Simulation summary

compound  space group  experimental value  theory  result
ZrRhGe  Pnma  -  DFT-r2SCAN  volumetric mass density 8.84 g cm⁻³; formation energy with respect to competing phases -91 meV/atom; cohesive energy 6.01 eV per atom; DOS(E$_F$) 0.62 per eV per atom
Fe5Al6  Immm  -  DFT-r2SCAN  volumetric mass density 5.02 g cm⁻³; formation energy with respect to competing phases 48 meV/atom; cohesive energy 4.28 eV per atom; DOS(E$_F$) 0.40 per eV per atom
Ir$_2$USi$_2$  No. 139  -  DFT-r2SCAN  volumetric mass density 13.64 g cm⁻³; formation energy with respect to competing phases -98 meV/atom; cohesive energy 6.79 eV per atom; DOS(E$_F$) 0.38 per eV per atom
InAs  -  density 5.68 g/cm³ (300 K), cohesive energy 130 kcal/mol, or 2.82 eV per atom  r2SCAN+rVV10  volumetric mass density 5.60 g cm⁻³; formation energy with respect to competing phases -274 meV/atom; cohesive energy 3.21 eV per atom
SrZnFeP$_2$O$_8$  No. 2  -  r2SCAN+U  volumetric mass density 4.25 g cm⁻³; formation energy with respect to competing phases 9 meV/atom
PtY$_2$  No. 62  -  DFT-r2SCAN  volumetric mass density 8.20 g cm⁻³; formation energy with respect to competing phases -18 meV/atom; cohesive energy 5.64 eV per atom; DOS(E$_F$) 0.93 per eV per atom
SnBeAg$_2$Te$_4$  No. 82  -  r2SCAN+rVV10  volumetric mass density 5.95 g cm⁻³; formation energy with respect to competing phases 23 meV/atom; cohesive energy 3.18 eV per atom
cubic Ir$_2$CuS$_4$  -  density 7.84 g/cm³ (cuproiridisite)  DFT-r2SCAN  volumetric mass density 8.00 g cm⁻³; formation energy with respect to competing phases -31 meV/atom; cohesive energy 4.77 eV per atom; DOS(E$_F$) 0.56 per eV per atom
Ir$_3$Cr  No. 187  -  DFT-r2SCAN  volumetric mass density 18.89 g cm⁻³; formation energy with respect to competing phases 170 meV/atom; cohesive energy 6.29 eV per atom; DOS(E$_F$) 0.90 per eV per atom
ZnCdSeS  No. 160  -  r2SCAN+rVV10  volumetric mass density 5.08 g cm⁻³; formation energy with respect to competing phases 84 meV/atom; cohesive energy 2.96 eV per atom
PtS  No. 84  PtS (P42/mmc): density 10.25 g/cm³, cohesive energy 4.83 eV per atom  DFT-r2SCAN  volumetric mass density 10.96 g cm⁻³; formation energy with respect to competing phases 36 meV/atom; cohesive energy 4.83 eV per atom
ThOTe  No. 129  density 9.72 g/cm³ (PbFCl type, X-ray density, X-ray diffraction)  r2SCAN+rVV10  volumetric mass density 9.58 g cm⁻³; formation energy with respect to competing phases -97 meV/atom; cohesive energy 6.84 eV per atom
wurtzite GeC  -  -  r2SCAN+rVV10  volumetric mass density 5.94 g cm⁻³; cohesive energy 5.54 eV per atom
chalcopyrite GaCuTe$_2$  -  density 5.95 g/cm³ (chalcopyrite, 298 K), cohesive energy 3.239 eV per atom (heat of atomization)  r2SCAN+rVV10  volumetric mass density 6.00 g cm⁻³; formation energy with respect to competing phases -33 meV/atom; cohesive energy 3.36 eV per atom
Ni$_2$Hf$_3$Si$_3$  No. 63  density 9.97 g/cm³ (orthorhombic, X-ray density, X-ray diffraction)  DFT-r2SCAN  volumetric mass density 10.16 g cm⁻³; formation energy with respect to competing phases -1 meV/atom; cohesive energy 6.20 eV per atom; DOS(E$_F$) 0.40 per eV per atom
SnCr$_4$S$_8$  No. 216  -  DFT-r2SCAN  volumetric mass density 3.79 g cm⁻³; formation energy with respect to competing phases 16 meV/atom; cohesive energy 4.04 eV per atom
Sr2ZnIrO6  I4/m  -  DFT-r2SCAN  volumetric mass density 7.10 g cm⁻³; formation energy with respect to competing phases -28 meV/atom; cohesive energy 4.91 eV per atom
SmKB$_{12}$  No. 225  -  DFT-PBEsol  volumetric mass density 3.72 g cm⁻³; formation energy with respect to competing phases -45 meV/atom; DOS(E$_F$) 0.07 per eV per atom
half-Heusler SnNiZr  No. 216  density 7.81 g/cm³ (MgAgAs type, X-ray density, X-ray powder diffraction)  r2SCAN+rVV10  volumetric mass density 7.87 g cm⁻³; formation energy with respect to competing phases -192 meV/atom; cohesive energy 5.52 eV per atom
V$_2$TiO$_6$  No. 136  -  r2SCAN+U  volumetric mass density 4.52 g cm⁻³; formation energy with respect to competing phases 15 meV/atom
GeH3Cl  Cmc21  -  rev-vdW-DF2  volumetric mass density 2.29 g cm⁻³; formation energy with respect to competing phases 86 meV/atom
AlGeSe3  P-31m  -  r2SCAN+rVV10  volumetric mass density 4.76 g cm⁻³; formation energy with respect to competing phases 12 meV/atom; cohesive energy 3.81 eV per atom
TaMnO$_4$  No. 13  -  DFT-r2SCAN  volumetric mass density 7.64 g cm⁻³; formation energy with respect to competing phases 6 meV/atom; cohesive energy 6.43 eV per atom
Sr2ZnSbP  P-6m2  -  r2SCAN+rVV10  volumetric mass density 4.64 g cm⁻³; formation energy with respect to competing phases 237 meV/atom; cohesive energy 3.22 eV per atom; DOS(E$_F$) 0.50 per eV per atom
LaIrIn2  Pbcm  -  DFT-r2SCAN  volumetric mass density 9.97 g cm⁻³; formation energy with respect to competing phases -11 meV/atom; cohesive energy 4.67 eV per atom; DOS(E$_F$) 0.42 per eV per atom
Hf$_3$C$_2$N  No. 71  -  DFT-r2SCAN  volumetric mass density 13.01 g cm⁻³; formation energy with respect to competing phases -7 meV/atom; cohesive energy 7.95 eV per atom; DOS(E$_F$) 0.17 per eV per atom
Ag$_3$Li  No. 139  -  DFT-r2SCAN  volumetric mass density 8.28 g cm⁻³; formation energy with respect to competing phases -5 meV/atom; cohesive energy 2.66 eV per atom; DOS(E$_F$) 0.27 per eV per atom
AgKSe  No. 129  density 4.84 g/cm³ (PbFCl type, X-ray density, X-ray diffraction)  DFT-r2SCAN  volumetric mass density 4.80 g cm⁻³; formation energy with respect to competing phases 19 meV/atom; cohesive energy 2.89 eV per atom
BiPt$_2$Sc$_5$  No. 140  -  DFT-r2SCAN  volumetric mass density 7.90 g cm⁻³; formation energy with respect to competing phases 38 meV/atom; cohesive energy 5.18 eV per atom; DOS(E$_F$) 0.92 per eV per atom
Co$_2$TiHf$_2$Si$_3$  No. 63  -  DFT-r2SCAN  volumetric mass density 8.65 g cm⁻³; formation energy with respect to competing phases 23 meV/atom; cohesive energy 5.90 eV per atom; DOS(E$_F$) 0.57 per eV per atom
C15 Cr$_2$Ti  -  -  DFT-r2SCAN  volumetric mass density 6.36 g cm⁻³; formation energy with respect to competing phases 81 meV/atom; DOS(E$_F$) 0.48 per eV per atom
Hf$_4$C$_3$N  No. 166  -  DFT-r2SCAN  volumetric mass density 12.89 g cm⁻³; formation energy with respect to competing phases 8 meV/atom; cohesive energy 7.98 eV per atom; DOS(E$_F$) 0.14 per eV per atom